Formula & Symmetry & Case & Theory & Remark & log10 of the vacancy concentration per host atom required to trap 50% of the He at 100 °C & log10 of the vacancy concentration per host atom required to trap 50% of the He at 400 °C & log10 of the vacancy concentration per host atom required to trap 50% of the He at 800 °C \\
\hline
NiAl & Pm-3m & He bound to the Ni vacancy & PBEsol on rescaled r²SCAN geometries & not checked against measurements & -39.1 & -21.3 & -13.1 \\
ZrN & Fm-3m & He bound to the N vacancy & RPBE on rescaled r²SCAN geometries & not checked against measurements & -12.3 & -7.4 & -5.1 \\
ZrSi₂ & Cmcm & He bound to the Zr vacancy & r2SCAN meta-GGA & not checked against measurements & -32.6 & -18.5 & -11.9 \\